Simulation summary

crystal; space group; case; functional; remark; result
H4MnP3NS6; R3; -; PBEsol; doubtful; direction-averaged hole mass mh (harmonic mean) 2.264 m₀
KNaTlPO4; I-4; -; r2SCAN+D3(BJ); doubtful: it includes the strain energy of another functional's geometry; ΔHf -2.08 eV per atom
Co5CuTi6; Cmmm; -; PBEsol+DMFT; -; "maximum long-time d-shell magnetic moment in the paramagnetic phase 0.412 μB; largest equal-time local magnetic moment of any d shell 1.636 μB; quasiparticle mass enhancement factor m*/mb 1.502"
CdSn4S2Te3; I4/mmm; -; PET-MAD-S 1.6 (machine-learned potential); -; average volume per atom 28.9 A^3/atom
SnTe2; P63mc; -1% biaxial strain in the (0001) plane; r2SCAN+rVV10; -; "average DOS within approximately ±0.2 eV of the Fermi level 0.370 states/eV per atom; strain energy 1.400 meV atom⁻¹; mean in-plane stress (negative in compression) -0.639 GPa"
NbV4Au5; P4/mmm; -; PET-OMat-S (machine-learned potential); -; frequency of the lowest Γ-point optical mode (negative values denote imaginary frequencies) 40.70 1/cm
Y6CoBiSb; P-6; +3% biaxial strain in the (10-10) plane; LDA; doubtful: the average over energy may be far from the value at the Fermi level itself, and can even change the other way; average DOS within approximately ±0.2 eV of the Fermi level 1.317 states/eV per atom
Cu2MnSiS3Se; Cm; -; revTPSS; doubtful: it includes the strain energy of another functional's geometry; ΔHf -0.41 eV per atom